Computed values

Calculations on AgAsP2Se6 [R-3, #148] with r2SCAN+rVV10 yield a shear modulus of 10.0 GPa, a tensile modulus of 26.7 GPa, a negative ratio of transverse to axial strain of 0.33, a density of 4.90 g cm⁻³, a K of 22.0 GPa and an elastic anisotropy index Aᵁ of 4.6.

With r2SCAN+rVV10, we obtain for BaP5 [P21/m, #11] a first-neighbor distance r(P–P) of 2.13 angstrom and a shortest Ba–P bond length of 3.17 angstrom.

Calculations on C13H13F2NO5 [P-1, #2] with r2SCAN+rVV10 yield a N 2p orbital occupancy per atom of 1.9, a centre of gravity of the occupied N 2p states with respect to the top of the valence band of -7.75 eV, a F 2p orbital occupancy per atom of 5.2 and a centre of gravity of the occupied F 2p states with respect to the top of the valence band of -5.76 eV.

With r²SCAN, we obtain for HfTi2InB [P4/mmm, #123] an avg. Bader vol. (Hf) of 15.7 Å^3, an avg. Bader vol. (Ti) of 12.0 Å^3, an avg. Bader vol. (In) of 29.9 Å^3 and an avg. Bader vol. (B) of 16.6 Å^3.

Calculations on Sr3Pt8Ag [R3m, #160] with r²SCAN yield an E_form of -0.76 eV per atom.

With r2SCAN+SOC, we obtain for Rb2Rh(NO3)5·H2O [P-1, #2] an E_g (r2SCAN+SOC) of 2.99 eV.

Calculations on Cs3La2TbSe6 [C2/m, #12] with r2SCAN+rVV10 yield an E_form of -2.07 eV per atom.

Calculations on Li2AuVO2 [P-3m1, #164] with r²SCAN yield a largest local spin moment inside an integration sphere of 1.50 Bohr magnetons.

Calculations on Y2Cu2Al [P4/mbm, #127] with r²SCAN yield an average Y Bader charge of 1.57 e, an average Cu Bader charge of -1.31 e and an average Al Bader charge of -0.53 e.

With r²SCAN, we obtain for Ti6VGa5 [P2/m, #10] a Ti 3d partial density of states at the Fermi level per eV per Ti atom of 0.75, a V 3d partial density of states at the Fermi level per eV per V atom of 0.62, a Ga 4s partial density of states at the Fermi level per eV per Ga atom of 0.012 and a Ga 4p partial density of states at the Fermi level per eV per Ga atom of 0.15.

Calculations on PtC10N2H8Cl2F2 [P-1, #2] with r2SCAN+rVV10 yield an avg. Bader vol. (N) of 11.1 Å^3, an avg. Bader vol. (H) of 5.8 Å^3, an avg. Bader vol. (Pt) of 23.0 Å^3, an avg. Bader vol. (C) of 9.6 Å^3, an avg. Bader vol. (Cl) of 30.6 Å^3 and an avg. Bader vol. (F) of 16.0 Å^3.

Calculations on Ca2Pd3Ge2 [C2/m, #12] with r²SCAN yield an unscreened plasma frequency of 3.40 eV, an rms Fermi velocity ⟨v_F²⟩^(1/2) of 5.87 ×10⁵ m/s, a ρ·λ of 26.8 ×10⁻¹⁶ Ω m², a plasma frequency along the direction where it is lowest of 1.17 eV, an ω_p,max of 5.10 eV and a best-axis ρλ of 12.2 ×10⁻¹⁶ Ω m².

With HSE, we obtain for US2O9 [P-1, #2] a computed VBM–CBM gap of 4.65 eV.

With r²SCAN, we obtain for Ti3SnB [P63/mmc, #194] a V_zz at the B nucleus of 0.80 ×10²¹ V/m², a (V_xx − V_yy)/V_zz at the B site of 0.00, a B quadrupolar coupling magnitude of 0.783 MHz and a highest ν_NQR(B) of 0.392 MHz.

With r²SCAN, we obtain for sulvanite Cu3VS4 an electron density-of-states effective mass of 4.4 m_e, a conduction-band effective DOS at room temperature of 2.3e+20 per cm³, a gap to the next-higher conduction band of 0.08 eV, an effective hole mass of 0.87 m_e, a valence band DOS mass of 2.2 m_e and a VB effective density of states at room temperature of 7.9e+19 per cm³.

With r²SCAN, we obtain for KDy(CO3)2 [C2/c, #15] a Pugh's ratio B/G of 2.30, a speed of sound (longitudinal) of 4.94 km/s, a shear-wave speed c_s of 2.59 km/s, an average speed of sound of 2.90 km/s, a Debye temperature T_D of 367 K and a minimum lattice thermal conductivity of 1.0 W/mK.

With r²SCAN, we obtain for Fe4Ni3 [P-1, #2] a resistivity–mean free path product along the worst axis of 10.5 ×10⁻¹⁶ Ω m² and a spin polarization P of the electric current of 75 %.

With r2SCAN+rVV10 shifted to the HSE06 gap, we obtain for C7H3KN2O6 [C2/c] a refractive index at 589 nm for light polarized at 24° to a of 1.46, an index of refraction along b at a wavelength of 589 nm of 1.96 and a principal index of refraction at λ = 589 nm with vibration direction 21° from c of 1.98.

With r2SCAN+rVV10, we obtain for Hg3Sb2Br2 [P-1, #2] an electron density-of-states effective mass of 0.45 m_e, a conduction-band effective DOS at room temperature of 7.5e+18 per cm³, a gap to the next-higher conduction band of 0.89 eV, an effective hole mass of 0.17 m_e, a valence band DOS mass of 0.89 m_e and a VB effective density of states at room temperature of 2.1e+19 per cm³.

Calculations on K4La3NpSe8 [R-3m] with r2SCAN+rVV10 shifted to the HSE06 gap yield a n_∞ of 2.25, an electronic dielectric constant of 5.07, a 589 nm refractive index of 2.48, a static electronic birefringence of 0.180, a 589 nm birefringence of 0.366 and a direct optical absorption onset E_onset at 1 μm⁻¹ of 2.14 eV.

Calculations on CeAgSn [P63mc, #186] with r²SCAN yield a shear modulus of 40.4 GPa, a tensile modulus of 101 GPa, a negative ratio of transverse to axial strain of 0.25, a density of 7.84 g cm⁻³, a K of 64.6 GPa and an elastic anisotropy index Aᵁ of 0.29.

With r²SCAN, we obtain for Cr3Se8 [R-3] a V_zz at the Cr nucleus of -0.79 ×10²¹ V/m², a (V_xx − V_yy)/V_zz at the Cr site of 0.88, a Cr quadrupolar coupling magnitude of 2.88 MHz and a highest ν_NQR(Cr) of 1.61 MHz.

With r2SCAN+rVV10 shifted to the HSE06 gap, we obtain for C8HN4O2Rb [P21/c, #14] a computed absorption onset relative to the band gap of 0.17 eV, a direct optical absorption onset E_onset at 10 μm⁻¹ of 2.41 eV, an α_direct at λ = 589 nm of 0.00 per μm and a maximum theoretical PV efficiency for a 0.5-micrometer-thick absorber (direct absorption only) of 11.9 %.

With r²SCAN, we obtain for BaLaAg2 [Pmn21, #31] an Ag 4d orbital occupancy per atom of 9.8 and a band center ε_4d − E_F of occupied Ag states of -5.11 eV.

With r2SCAN+rVV10, we obtain for Rb3ScNp2Te6 [C2/m, #12] a V/N of 37.1 Å³ per atom.

With r²SCAN, we obtain for CaPd2In5 [Immm, #71] a reflectance at 450 nm of 62 %, a reflectance at 550 nm of 67 %, a reflectance at 633 nm of 69 % and a reflectance at 650 nm of 70 %.

Calculations on Cs2LiP [Cmcm] with r2SCAN+rVV10 shifted to the HSE06 gap yield a computed absorption onset relative to the band gap of 0.38 eV, a direct optical absorption onset E_onset at 10 μm⁻¹ of 2.37 eV, an α_direct at λ = 589 nm of 0.63 per μm and a maximum theoretical PV efficiency for a 0.5-micrometer-thick absorber (direct absorption only) of 16.5 %.

Calculations on In2GaCrCl6 [R-3, #148] with r2SCAN+U+rVV10 yield a magnetic moment of 0.00 μB per atom.

With r2SCAN+U, we obtain for Sr4CmTi5O15 [C2/m, #12] a Cm 6d PDOS per atom integrated over occupied states of 1.0, an occupied Cm 6d band center relative to the Fermi level of -5.81 eV, a Cm 5f PDOS per atom integrated over occupied states of 7.1, an occupied Cm 5f band center relative to the Fermi level of -4.37 eV, a Ti 3d orbital occupancy per atom of 2.0 and a band center ε_3d − E_F of occupied Ti states of -6.08 eV.

Calculations on Sm3BeCrS7 [P63, #173] with r²SCAN yield a largest sphere-integrated spin magnetic moment (4f moments omitted) of 2.64 Bohr magnetons, a mean spin-splitting energy over the uppermost 1 eV of the occupied bands of 0.015 eV, an average spin splitting in the lowest 1 eV of unoccupied states of 0.017 eV and a stabilization energy of the best altermagnetic state over the best competing magnetic state of 0.1 meV per magnetic atom.

Calculations on Y2MgZn3 [P-3m1] with r²SCAN yield an E_form of -0.35 eV per atom.

Calculations on LiPbYF6 [P-31c, #163] with r2SCAN+SOC yield a valence-band spin splitting of 0.00 meV, a coefficient α of the SOC-induced valence-band spin splitting of 0.00 eV Å, a conduction-band spin splitting of 0.00 meV and a k-linear conduction-band spin-splitting coefficient of 0.00 eV Å.